Calculated properties

Q: What does B3LYP-D4/C-PCM give for the aqueous cleavage of the Si-O bond of Si(OH)2F-OSiH3 (a cluster model of SiO2) by water (helped by ethylenediamine) (3 further explicit waters, etchant at 1 mol/L, associative path) (remark: this method missed its lab check)?
A: The Gibbs energy rise at 25 °C (between the two points that set ωB97M-V's barrier) is 60.9 kJ/mol.

Q: What does ωB97X-D3(BJ) give for gaseous NO3⁻ (singlet, anion of: the neutral radical of the nitrato ligand)?
A: The N-O bond length is 1.250 Å.

Task: estimate the RPBE result for an individual Ir atom on the (111) surface of Cu (no reaction with the surface) (remark: the same calculation in r2SCAN+rVV10 missed its lab check).
Answer: binding energy against the free atom (positive if bound) 3.59 eV

Task: estimate the r2SCAN+rVV10 result for a vacuum-separated HfO2 (111) slab containing 8 cation planes and constructed from the non-centrosymmetric orthorhombic structure (space group Pca2_1) (polar c axis, bare surfaces) (remark: not checked against measurements).
Answer: mean cation Bader charge in cation layer 7 (counted from the polarization's positive face) 2.67 e and mean cation Bader charge in cation layer 8 (counted from the polarization's positive face) 2.64 e

Task: estimate the CCSD(T)//ωB97X-D3(BJ) result for the reaction SnBr2I(g) → SnBrI(g) + Br(g) (remark: not checked against measurements).
Answer: bond dissociation energy at 0 K 1.46 eV

Task: estimate the r2SCAN+rVV10 result for wurtzite-structure AlN containing 16.7 at.% magnesium and 16.7 at.% zirconium relative to total cations ((0001) film, +3% biaxial strain, one Al32Mg8Zr8N48 SQS).
Answer: volume per cation site 23.47 Å³, c/a ratio 1.454, mean internal parameter u 0.4077 and mean in-plane stress (positive if tensile) 8.2 GPa

Q: What does r2SCAN give for an In atom (bonded to 6 O; 2.53 Å from the defect) at interstitial H (charge +1; as a hydroxyl; nearest metals Ga at 2.5 Å, In at 2.5 Å, In at 2.5 Å, Zn at 2.7 Å and In at 3.3 Å) in amorphous In-Ga-Zn oxide (In:Ga:Zn = 4:1:1) (remark: not checked against measurements; a learned potential made the glass; without the cell's charged background, about 0.2 eV higher per unit of positive charge; with the core hole its sign may differ)?
A: The initial-state In 1s binding-energy shift (relative to its element's mean in the defect-free film) is 0.28 eV and the initial-state In 1s binding-energy shift (relative to the same atom without the defect) is 0.33 eV.

Q: What does PBE0-D3(BJ)//ωB97X-D3(BJ) give for the gas-phase ligand-exchange reaction PtCl2(CO)2 + Al(CH3)3 → Pt(CH3)Cl(CO)2 + Al(CH3)2Cl (remark: not checked against measurements)?
A: The reaction enthalpy at 298 K is -106.4 kJ/mol.

Task: estimate the r2SCAN+rVV10 result for bis(ethylcyclopentadienyl)ruthenium adsorbed on a full inhibitor layer of benzoic acid (bound by PhCOOH + NH2* → C7H5O2* + NH3; 4.3 per nm²), less one molecule per cell, on non-crystalline Si3N4 with 4.3 surface NH2 and 4.3 surface NH per square nanometer (1.16 nm² periodic slab model) (remark: one patch of a glass that a learned potential made; the slab has a lower form).
Answer: shortest distance from the molecule's H to an inhibitor's H 2.08 Å, height of the precursor's Ru above the undisturbed layer's top heavy atom 0.9 Å and net Bader charge of the adsorbed molecule 0.02 e

Q: What does ωB97M-V without VV10//ωB97X-D3(BJ) give for gaseous Nb(NH2)2 (name: diamidoniobium)?
A: The dipole moment is 0.35 D.

Q: What does scalar-relativistic CCSD(T) give for an isolated pair of neutral B and Co atoms (lowest electronic state found, spin-unrestricted) (remark: unlike r2SCAN's)?
A: The net number of unpaired spins (0.2 Å apart) is 0.00, the net number of unpaired spins (0.4 Å apart) is 0.00, the net number of unpaired spins (0.45 Å apart) is 0.00, the net number of unpaired spins (0.5 Å apart) is 0.00, the net number of unpaired spins (0.6 Å apart) is 0.00 and the net number of unpaired spins (1.3 Å apart) is 0.00.

Task: estimate the PBEsol ΔSCF on r2SCAN geometries result for yttrium on the indium site in cubic indium sesquioxide (charge 0, on the In site with 6 O at 2.13 to 2.23 Å, atom: In with 6 O at 2.13 to 2.23 Å, 5.1 Å from the defect) (remark: such values missed their lab check, which had only other elements).
Answer: core-level In 3d binding-energy shift (relative to the same site in the perfect crystal) -0.03 eV and core-level In 3d binding-energy shift (relative to the mean over In's sites in the perfect crystal) -0.02 eV

Q: What does PBE0-D3(BJ) on r2SCAN+rVV10 geometries give for the reaction Si-O + H2 → Si-H + H-O of one molecule with one Si-O bond in carbon-bridged OSG (SiCOH) with bridging CH2:O = 1:3 (model Si32C16O48H32) (one bond chosen for a low TS, 1.63 Å long, coordination 3 O + 1 C at the attacked Si and 2 Si at the leaving O, angle at that O 127°) (remark: the glass is a bond-switching model)?
A: The theoretical gap of the cell at Γ (before the molecule comes) is 7.17 eV, the theoretical gap of the cell at Γ (with the molecule beside it, before it reacts) is 7.21 eV and the theoretical gap of the cell at Γ (in the product) is 7.23 eV.

Q: What does transition-state theory on optB88-vdW//r2SCAN+rVV10 (no better than guessing on published processes) give for the initial uptake of bis(ethylbenzene)molybdenum after the inhibitor pyridine (100 Pa; a layer with a one-molecule gap in each cell wherever it stays) on bare TiN(100) versus amorphous Al2O3 with 7.2 OH per nm² (precursor at 10 Pa) (remark: r2SCAN+rVV10 missed its lab check on sticking probabilities; first steps on ideal surfaces, not a film's selectivity; one patch of a glass that a learned potential made; the limits are for a further step that takes 1 s or no time; the slab has a lower form; this approach missed its lab check on selectivity; uptake on Al2O3 may be too low; uptake on TiN(100) is rough)?
A: The lower limit of log10 of the uptake rate on TiN(100) over that on Al2O3 (150 °C) is -20.3, the lower limit of log10 of the uptake rate on TiN(100) over that on Al2O3 (250 °C) is -10.9, the lower limit of log10 of the uptake rate on TiN(100) over that on Al2O3 (350 °C) is -9.0, the upper limit of log10 of the uptake rate on TiN(100) over that on Al2O3 (150 °C) is -13.2, the upper limit of log10 of the uptake rate on TiN(100) over that on Al2O3 (250 °C) is -8.1 and the upper limit of log10 of the uptake rate on TiN(100) over that on Al2O3 (350 °C) is -4.5.

Q: What does PBEsol give for Ta in the Σ = 5 (310) symmetric tilt boundary of fcc Rh, tilt axis [001] (segregant areal density 1.09 nm^-2) (remark: the same calculation in r2SCAN missed its lab check)?
A: The segregation energy from its most stable site in bulk Rh (negative if bound) (most stable site) is -0.22 eV.

Task: estimate the r2SCAN+rVV10 result for Rh4 cluster adsorbed on the bare WC(0001) surface with W termination (most stable of the structures adsorbed flat).
Answer: shortest Rh-Rh distance within the cluster 2.82 Å, shortest distance to a surface W atom 2.46 Å, net Bader charge on the cluster -2.50 e, net Hirshfeld spin moment on the cluster 0.0 μB and adhesion energy against the free cluster frozen in this shape (positive if bound) 20.34 eV

Task: estimate the rev-vdW-DF2//r2SCAN+rVV10 result for the reaction Ge2H6(g) → GeH3* + GeH3* (dissociative adsorption; GeH3 goes to the Si atom and GeH3 to the Ge atom) at the two atoms of one dimer (bare Si and bare Ge) on 2×1-reconstructed Si(001), otherwise H-terminated (2.36 nm² simulation cell) (remark: not checked against measurements).
Answer: adsorption energy before reaction (negative if bound) -0.51 eV and reaction energy (from the separated reactants to the product, at the best site found) -2.17 eV

Task: estimate the ωB97M-V/SMD//B3LYP-D4 with no outer waters result for the aqueous conversion of [Ge(OH)2(H2O)] (trigonal pyramidal, singlet) to [Ge(OH)2] (bent, singlet) (stoichiometry completed with H₂O(l)) (remark: not checked against measurements).
Answer: standard Gibbs energy change at 25 °C 2.5 kJ/mol

Task: estimate the HSE06 result for In on Ge's site in α-GeSe (Pnma) (remark: a charge may not be stable; not checked against measurements).
Answer: highest stable charge 1 e and lowest stable charge -1 e

Q: What does HSE06 give for a nitrogen interstitial in 4H-silicon carbide (P63mc) (4H polytype, charge 0, spin 1/2, about Cs symmetry, nucleus: Si with 1 N at 1.71 Å and 3 C at 1.84 to 1.91 Å, 2.52 Å from the atom with the most spin, mean of 2 alike) (remark: the isotropic part lacks core polarization)?
A: The principal ²⁹Si hyperfine value (smallest in size) is -70.5 MHz, the principal ²⁹Si hyperfine value (middle in size) is -71.2 MHz and the principal ²⁹Si hyperfine value (largest in size) is -84.2 MHz.

Q: What does r2SCAN-D4//PBE0-D3(BJ) give for the gas-phase reaction [La(iPr)3]2 → 2 La(iPr)3 (remark: not checked against measurements)?
A: The dissociation enthalpy at 298 K is 140.5 kJ/mol.

Task: estimate the LAK on r2SCAN geometries result for an O atom (bonded to 1 In, 1 Ga and 1 Zn at 1.78 to 2.13 Å) in amorphous InGaZnO4 of low density (4.75 g/cm³) (defect-free, quenched sample 6) (remark: such values missed their lab check; a learned potential made the glass).
Answer: quadrupole coupling C_Q of ¹⁷O 4.95 MHz

Task: estimate the r2SCAN+rVV10 with PBEsol's Born charges and ε∞ result for perovskite SrTiO3 with 1 substitutional Ga_Ti and 1 interstitial H in 4 formula units (most stable configuration found, fully relaxed, Pm symmetry, pseudocubic a ≤ b ≤ c, clamped single-domain values at 0 K) (remark: this method missed its lab check; functionals disagree over twofold along one direction; the cell is polar, so this may be a frozen ferroelectric's response; omits the quantum motion that keeps real SrTiO3 non-polar).
Answer: mean static permittivity 116, static permittivity along a 61.0, static permittivity along b 208 and static permittivity along c 77.8

Q: What does PBEsol give for molybdenum-vacancy-assisted migration of molybdenum-site gold in molybdenum (Mo) (path: the lowest for long-range travel)?
A: The migration barrier is 1.39 eV.